Si2N2O in non-crystalline form, reaction Si-O + HBr → Si-Br + H-O of one molecule with one Si-O bond, state: TS, site: one bond picked for low ETS, r = 1.62 Å, attacked Si coordination: 2 O + 2 N, leaving O coordination: 2 Si at 120° to the bond
functional: r2SCAN+rVV10
remark: a learned potential made the glass; the attacked bond doesn't fully break; a higher saddle may lie on the way
attacked-Si Bader charge: 3.12 e
Bader charge q(O) of the leaving atom: -1.56 e
net Bader charge on the reacting molecule's Br: -0.63 e
Bader effective charge of the H atom that undergoes transfer: 0.60 e

Si4O5N2 in non-crystalline form, reaction Si-O + HF → Si-F + H-O of one molecule with one Si-O bond, at one 1.65 Å bond picked for a low product, with the attacked Si bonded to 2 O and 2 N, and the leaving O to 2 Si at an angle of 91° to the bond, in the product
functional: r2SCAN+rVV10
remark: a learned potential made the glass; the attacked bond doesn't fully break
attacked-Si Bader charge: 3.20 e
Bader charge q(O) of the leaving atom: -1.48 e
net Bader charge on the reacting molecule's F: -0.86 e
Bader effective charge of the H atom that undergoes transfer: 0.67 e

organosilicate glass (SiCOH) with 25% of its bridges as Si-CH2-Si (Si32C16O48H32 model), reaction Si-O + H2O → Si-OH + H-O of one molecule with one Si-O bond, at one 1.63 Å bond picked as typical, with the attacked Si bonded to 2 O and 2 C, and the leaving O to 2 Si at an angle of 145° to the bond, before the molecule comes
functional: r2SCAN+rVV10
remark: the glass is a bond-switching model
attacked-Si Bader charge: 3.04 e
Bader charge q(O) of the leaving atom: -1.64 e

amorphous SiOCN with 11% H (modelled as Si40O40N18C10H14), reaction Si-C + NH3 → Si-NH2 + H-C of one molecule with one Si-C bond, at one 1.84 Å bond picked as typical, with the attacked Si bonded to 1 O and 3 C, and the leaving C to 2 H and 2 Si at angles of 105°, 109° and 114° to the bond, at the transition state
functional: r2SCAN+rVV10
remark: the glass is a bond-switching model
attacked-Si Bader charge: 2.81 e
Bader charge q(C) of the leaving atom: -1.27 e
net Bader charge on the reacting molecule's N: -1.50 e
Bader effective charge of the H atom that undergoes transfer: 0.44 e

a-SiCN:H (39 at.% H, Si36N22C28H54), reaction Si-H + H2 → Si-H + H2 of one molecule with one Si-H bond, at one 1.49 Å bond picked for a low transition state, with the attacked Si bonded to 1 H, 2 N and 1 C, and the leaving H to 1 Si, before the molecule comes
functional: r2SCAN+rVV10
remark: the glass is a bond-switching model
attacked-Si Bader charge: 2.89 e
Bader charge q(H) of the leaving atom: -0.69 e

hydrogenated amorphous silicon carbide (SiC:H) with 42% H (modelled as Si40C44H60), reaction Si-C + HF → Si-F + H-C of one molecule with one Si-C bond, at one 1.9 Å bond picked for a low transition state, with the attacked Si bonded to 4 C, and the leaving C to 4 Si at angles of 86°, 121° and 122° to the bond, at the transition state
functional: r2SCAN+rVV10
remark: the glass is a bond-switching model
attacked-Si Bader charge: 2.77 e
Bader charge q(C) of the leaving atom: -2.49 e
net Bader charge on the reacting molecule's F: -0.80 e
Bader effective charge of the H atom that undergoes transfer: 0.38 e

densified glassy SiO2, reaction Si-O + HF → Si-F + H-O of one molecule with one Si-O bond, at one 1.64 Å bond picked for a low product, with the attacked Si bonded to 4 O, and the leaving O to 2 Si at an angle of 123° to the bond, with the molecule beside it, before it reacts
functional: r2SCAN+rVV10
remark: the glass is a bond-switching model
attacked-Si Bader charge: 3.26 e
Bader charge q(O) of the leaving atom: -1.63 e
net Bader charge on the reacting molecule's F: -0.79 e
Bader effective charge of the H atom that undergoes transfer: 0.76 e

a-SiO_x with x = 1.5 (simulation cell: Si44O66), reaction Si-Si + NH3 → Si-NH2 + H-Si of one molecule with one Si-Si bond, at one 2.33 Å bond picked as typical, with the attacked Si bonded to 3 O and 1 Si, and the leaving Si to 1 O and 3 Si at angles of 104°, 108° and 114° to the bond, with the molecule beside it, before it reacts
functional: r2SCAN+rVV10
remark: the glass is a bond-switching model; other bonds change too
attacked-Si Bader charge: 2.28 e
Bader charge q(Si) of the leaving atom: 1.02 e
net Bader charge on the reacting molecule's N: -1.33 e
Bader effective charge of the H atom that undergoes transfer: 0.47 e

organosilicate glass (SiCOH) with two methyl groups to three Si (modelled as Si27C18O45H54), reaction Si-O + HCl → Si-Cl + H-O of one molecule with one Si-O bond, at one 1.65 Å bond picked for a low transition state, with the attacked Si bonded to 3 O and 1 C, and the leaving O to 2 Si at an angle of 127° to the bond, with the molecule beside it, before it reacts
functional: r2SCAN+rVV10
remark: the glass is a bond-switching model
attacked-Si Bader charge: 3.14 e
Bader charge q(O) of the leaving atom: -1.63 e
net Bader charge on the reacting molecule's Cl: -0.42 e
Bader effective charge of the H atom that undergoes transfer: 0.39 e

amorphous SiO2 containing one OH for every six silicon atoms (simulated as Si36O75H6), reaction Si-O + NH3 → Si-NH2 + H-O of one molecule with one Si-O bond, one 1.61 Å bond taken as typical, in a 156° Si–O–Si linkage with 4 O on the attacked Si and 2 Si on the leaving-group O, on reaching the transition state
functional: r2SCAN+rVV10
remark: the glass is a bond-switching model
attacked-Si Bader charge: 3.23 e
Bader charge q(O) of the leaving atom: -1.52 e
net Bader charge on the reacting molecule's N: -1.56 e
Bader effective charge of the H atom that undergoes transfer: 0.58 e

H-free amorphous silicon oxycarbide with 9 at.% C (Si42C10O64 model), reaction Si-O + H2 → Si-H + H-O of one molecule with one Si-O bond, final state, one representative site with initial d(Si–O) = 1.61 Å and ∠Si–O–Si = 121°, attacked Si neighbors 4 O, leaving O neighbors 2 Si
functional: r2SCAN+rVV10
remark: the glass is a bond-switching model; the attacked bond doesn't fully break
attacked-Si Bader charge: 3.14 e
Bader charge q(O) of the leaving atom: -1.51 e
Bader charge q of the attacking H from the incoming molecule: -0.65 e
Bader effective charge of the H atom that undergoes transfer: 0.68 e

Si28B24N54C8H10 model of amorphous SiBCN with 8 at.% hydrogen, reaction Si-C + H2O → Si-OH + H-C of one molecule with one Si-C bond, at one 1.82 Å bond picked for a low transition state, with the attacked Si bonded to 3 N and 1 C, and the leaving C to 1 B and 2 Si at angles of 106° and 133° to the bond, in the product
functional: r2SCAN+rVV10
remark: the glass is a bond-switching model; other bonds change too; the attacked bond doesn't fully break
attacked-Si Bader charge: 3.08 e
Bader charge q(C) of the leaving atom: -2.06 e
net Bader charge on the reacting molecule's O: -1.40 e
Bader effective charge of the H atom that undergoes transfer: 0.07 e